Simulation summary

Sn substituting for one Al atom at a depth of 2.9 Å in Al-terminated NiAl(100) was studied in r2SCAN+rVV10 on rescaled rev-vdW-DF2 geometries (remark: the same calculation in rev-vdW-DF2 missed its lab check on pure metals), where its energy change on moving the impurity to this site from an equivalent site 5.7 Å below the surface equals -0.09 eV.
An ordered monolayer of the sulfonic acid C10H5F17O3S (R-SO3H → RSO3* + H*, R = 1H,1H,2H,2H-perfluorodecyl, H* on a surface anion) on bare m-ZrO2(001) surface (1.86 molecules per nm², 1 per cell) was studied in optB88-vdW on rev-vdW-DF2 geometries (remark: not checked against measurements; the surface may rebuild to a lower form; includes a rearrangement of the surface), where its monolayer formation energy per molecule from the uncoated substrate and the vapor (negative values favorable) equals -4.03 eV.
Within HISS, the boron–lithium complex (B_Ga–Li_Ga) in hexagonal gallium nitride (net spin 1 μB at charge +1 and 0 μB at charge 0, in a metastable form at charge 0) (remark: the same atoms are lower as another defect; such values missed their lab check) is found to have a FWHM at 0 K of the luminescence from electron capture by a centre of charge +1 of 0.39 eV and an emission bandwidth at 0 K for hole capture by a center of charge 0 of 0.46 eV.
Pt diffusion along the Cu(111)/N-terminated TiN(111) coincidence interface (matched at 4:3 surface cells, rotated by 30°, TiN strained by -2.4% and -2.4%) was studied in PBEsol (remark: the same calculation in r2SCAN missed its lab check; an idealized interface), where its Q ∥ [-101] (incl. any defect formation) equals 2.07 eV, its Q ∥ [1-21] (incl. any defect formation) equals 2.07 eV, its activation energy difference relative to bulk diffusion, along the easiest direction equals -0.35 eV and its activation energy of the triple product sδD_gb minus that of bulk diffusion (easiest direction) equals -0.36 eV.